Within MACE-MPA-0 (machine-learned potential), trigonal BaHfP<sub>2</sub>O<sub>8</sub> [No. 164] (+0.75% (0001) biaxial strain) is found to have a volume of 15.8 Å³ per atom. Sc2TiNbGe2 [P-4m2] was studied in BEEF-vdW, where its density of states within about 0.2 eV of the Fermi level equals 0.853 states/eV per atom. Within TM, hexagonal CsRbLa<sub>2</sub>O<sub>4</sub> [No. 187] (-1.5% (0001) biaxial strain) is found to have a theoretical band gap of 2.98 eV. Within GGA-PBEsol, Y2Ag3 [I4/mmm] (remark: without LO-TO splitting) is found to have a highest zone-center phonon of 162 cm⁻¹. Na2CaCd2Te4 [C2/m] was studied in r2SCAN meta-GGA, where its lowest optical phonon at the zone centre (negative if imaginary) equals -32.23 cm⁻¹, its mean electronic relative permittivity equals 5.857 and its long-wavelength refractive index (mean over directions) equals 2.420. tetragonal ScIn<sub>2</sub>Al [No. 119] was studied in SevenNet-0 (machine-learned potential) (remark: without LO-TO splitting), where its highest zone-center phonon equals 182 cm⁻¹. CSi5 [P2/m] was studied in HSE06 hybrid DFT, where its theoretical band gap equals 0.00 eV. Within r2SCAN meta-GGA, SrCo2Sn2 [I4/mmm] is found to have a density of 7.027 g/cm³, a mean distance to the nearest neighbour of 2.680 Å, a lattice constant a of 4.293 Å, a lattice constant c of 11.36 Å and a mean distance from the Sn site to its 4 nearest neighbours of 2.497 Å. CsGdS2 [P63/mmc] was studied in GGA-PBEsol (remark: without LO-TO splitting), where its highest zone-center phonon equals 272 cm⁻¹. Within HSE12, rhombohedral InCu<sub>2</sub>Sn<sub>4</sub> [No. 166] (+2% (11-20) biaxial strain) is found to have a volume of 23.4 Å³ per atom. stannite CCdTS was studied in HSE12, where its theoretical band gap equals 1.61 eV. Experiment gives Cu2CdSnS4 (I-42m) a band gap of 1.29 eV (stannite, direct). Within r2SCAN meta-GGA, monoclinic strontium aluminate (SrAl<sub>2</sub>O<sub>4</sub>) [No. 5] (-0.75% (010) biaxial strain) is found to have a lattice constant a of 8.907 Å, a lattice constant b of 5.101 Å, a lattice constant c of 8.437 Å, a density of 3.569 g/cm³, a mean distance to the nearest neighbour of 1.856 Å and a shortest distance from Sr to its first shell of neighbours of 2.500 Å. Within HSE06 hybrid DFT, triclinic ZnInGaSeS<sub>2</sub>Te [No. 1] (remark: doubtful: it includes the strain energy of another functional's geometry) is found to have an energy of mixing from ZnInGaSe3Te and ZnInGaS3Te in the P1 structure of 2.147 meV/atom. Within GGA-PBEsol, trigonal La<sub>3</sub>Sb<sub>2</sub>S [No. 164] is found to have a bulk modulus of 65 GPa. Within rMGGAC, trigonal SrBi<sub>2</sub>Se<sub>6</sub> [No. 162] is found to have a density of states within about 0.2 eV of the Fermi level of 0.441 states/eV per atom. Within r2SCAN meta-GGA, orthorhombic Cd<sub>2</sub>PbS<sub>2</sub>Te [No. 44] is found to have a lowest optical phonon at the zone centre (negative if imaginary) of 30.38 cm⁻¹.